Computed values

Within PBEsol, C in fcc Rh (at the Σ3 (111)[1-10] coherent twin STGB) (number of solute atoms per unit GB area = 1.33 nm⁻²) (remark: the same calculation in r2SCAN missed its lab check; the solute's site lies off the boundary plane) is found to have an impurity segregation energy at its preferred segregation site, relative to its preferred site in bulk rhodium (negative if bound) of 0.00 eV.